Simulation summary

Ho2SnTe (space group I41/amd, no. 141) by DFT-HSE06 => crystal density 8.19 g cm⁻³, decomposition energy ΔEd (compound minus competing phases) -7 meV per atom
Nd3CuSnSe7 (space group P63, no. 173) by DFT-HSE06 => crystal density 6.30 g cm⁻³, decomposition energy ΔEd (compound minus competing phases) -20 meV per atom; vs observed: density = 6.4953 g/cm³ (hexagonal, calculated from lattice parameters)
Bi12Ta3MoO28 (space group P1) by DFT-r2SCAN => crystal density 9.06 g cm⁻³, decomposition energy ΔEd (compound minus competing phases) 29 meV per atom, E_coh per atom 4.92 eV per atom
Y2Ni4GaGe3 (space group P-4m2, no. 115) by r²SCAN+rVV10 => crystal density 7.46 g cm⁻³, decomposition energy ΔEd (compound minus competing phases) -24 meV per atom, E_coh per atom 5.09 eV per atom, electronic density of states at the Fermi level N(EF) 0.54 per eV per atom
Mg24Ni7PdO32 (space group Pm-3m) by r²SCAN+U => crystal density 4.49 g cm⁻³, decomposition energy ΔEd (compound minus competing phases) 18 meV per atom
A15 Nb3Sn (space group Pm-3n, no. 223) by DFT-r2SCAN => crystal density 8.85 g cm⁻³, E_coh per atom 5.87 eV per atom, electronic density of states at the Fermi level N(EF) 1.378 per eV per atom; vs observed: density = 8.91 g/cm³ (x-ray lattice parameters)
Ba4YCuW2O12 (space group P4/mmm) by DFT-r2SCAN => crystal density 7.25 g cm⁻³, decomposition energy ΔEd (compound minus competing phases) 39 meV per atom, E_coh per atom 6.17 eV per atom
ThNb2O7 (space group Cmcm, no. 63) by DFT-r2SCAN => crystal density 6.54 g cm⁻³, decomposition energy ΔEd (compound minus competing phases) 13 meV per atom, E_coh per atom 7.15 eV per atom
Mg7CdZn16As16 (space group C2/m, no. 12) by B3LYP => crystal density 5.17 g cm⁻³, decomposition energy ΔEd (compound minus competing phases) 58 meV per atom
Sr3Ga2O6 (space group R-3c) by DFT-r2SCAN => crystal density 5.74 g cm⁻³, decomposition energy ΔEd (compound minus competing phases) 56 meV per atom, E_coh per atom 5.16 eV per atom
CdGaSbS (space group Pca21, no. 29) by r²SCAN+rVV10 => crystal density 5.25 g cm⁻³, decomposition energy ΔEd (compound minus competing phases) 28 meV per atom, E_coh per atom 3.03 eV per atom
Ni4Pt4Ga (space group I4/mmm) by DFT-r2SCAN => crystal density 15.30 g cm⁻³, decomposition energy ΔEd (compound minus competing phases) 13 meV per atom, E_coh per atom 5.17 eV per atom, electronic density of states at the Fermi level N(EF) 0.69 per eV per atom
AgIn3P2Te2 (space group P-4m2, no. 115) by DFT-r2SCAN => crystal density 5.39 g cm⁻³, decomposition energy ΔEd (compound minus competing phases) 26 meV per atom, E_coh per atom 3.02 eV per atom
Bi3SbTe6 (space group R3m, no. 160) by r²SCAN+rVV10 => crystal density 7.29 g cm⁻³, decomposition energy ΔEd (compound minus competing phases) 0 meV per atom, E_coh per atom 2.78 eV per atom
CrIrSb4C6O6F26 (space group P1, no. 1) by r²SCAN+rVV10 => crystal density 3.52 g cm⁻³, decomposition energy ΔEd (compound minus competing phases) 167 meV per atom, E_coh per atom 4.43 eV per atom
Cd5SeS4 (space group R3m) by r²SCAN+rVV10 => crystal density 4.98 g cm⁻³, decomposition energy ΔEd (compound minus competing phases) 7 meV per atom, E_coh per atom 2.93 eV per atom
RbKMn2Ga4(PO4)6·4H2O (space group C2, no. 5) by r²SCAN+U => crystal density 3.29 g cm⁻³, decomposition energy ΔEd (compound minus competing phases) -3 meV per atom
Fe13Ge3 (space group Pm-3m) by DFT-r2SCAN => crystal density 8.14 g cm⁻³, decomposition energy ΔEd (compound minus competing phases) 31 meV per atom, E_coh per atom 4.55 eV per atom, electronic density of states at the Fermi level N(EF) 0.65 per eV per atom
TbH2Br (space group R-3m, no. 166) by r²SCAN+rVV10 => crystal density 6.36 g cm⁻³, decomposition energy ΔEd (compound minus competing phases) -18 meV per atom
SmZnGe (space group P63/mmc) by DFT-r2SCAN => crystal density 7.60 g cm⁻³, decomposition energy ΔEd (compound minus competing phases) -84 meV per atom, electronic density of states at the Fermi level N(EF) 0.23 per eV per atom
Y3InO6 (space group R-3, no. 148) by DFT-r2SCAN => crystal density 5.47 g cm⁻³, decomposition energy ΔEd (compound minus competing phases) 9 meV per atom, E_coh per atom 6.52 eV per atom
CaLaFeWO6 (space group P1) by r²SCAN+U+rVV10 => crystal density 6.91 g cm⁻³, decomposition energy ΔEd (compound minus competing phases) 38 meV per atom
In5As3S3 (space group Cm, no. 8) by DFT-r2SCAN => crystal density 4.81 g cm⁻³, decomposition energy ΔEd (compound minus competing phases) 29 meV per atom, E_coh per atom 3.20 eV per atom
CoAs2O6 (space group P-31m, no. 162) by r²SCAN+U => crystal density 5.66 g cm⁻³, decomposition energy ΔEd (compound minus competing phases) -58 meV per atom
Tl2CdBr2Cl2 (space group I4/mmm, no. 139) by r²SCAN+rVV10 => crystal density 5.78 g cm⁻³, decomposition energy ΔEd (compound minus competing phases) 32 meV per atom, E_coh per atom 2.79 eV per atom
MoPd7 (space group I4/mmm) by DFT-r2SCAN => crystal density 11.71 g cm⁻³, decomposition energy ΔEd (compound minus competing phases) 35 meV per atom, E_coh per atom 4.35 eV per atom, electronic density of states at the Fermi level N(EF) 0.78 per eV per atom
Y3SbO6 (space group R3, no. 146) by DFT-r2SCAN => crystal density 5.23 g cm⁻³, decomposition energy ΔEd (compound minus competing phases) 174 meV per atom, E_coh per atom 6.33 eV per atom
Gd2Tl (space group P63/mmc, no. 194) by DFT-r2SCAN => crystal density 9.89 g cm⁻³, decomposition energy ΔEd (compound minus competing phases) -16 meV per atom, E_coh per atom 3.77 eV per atom, electronic density of states at the Fermi level N(EF) 0.80 per eV per atom
LaSbO4 (space group P21/c) by DFT-r2SCAN => crystal density 6.06 g cm⁻³, decomposition energy ΔEd (compound minus competing phases) -43 meV per atom, E_coh per atom 5.55 eV per atom
Sr3TlN (space group C2/m, no. 12) by DFT-r2SCAN => crystal density 5.11 g cm⁻³, decomposition energy ΔEd (compound minus competing phases) 4 meV per atom, E_coh per atom 3.07 eV per atom, electronic density of states at the Fermi level N(EF) 0.26 per eV per atom
TiNiSi-type MnCoGe by DFT-r2SCAN => crystal density 7.96 g cm⁻³, decomposition energy ΔEd (compound minus competing phases) 21 meV per atom, E_coh per atom 4.17 eV per atom, electronic density of states at the Fermi level N(EF) 0.16 per eV per atom
Hg16Zn8CSe24 (space group P1, no. 1), NSP calculation by r²SCAN+rVV10 => crystal density 7.34 g cm⁻³, E_coh per atom 2.31 eV per atom, electronic density of states at the Fermi level N(EF) 0.019 per eV per atom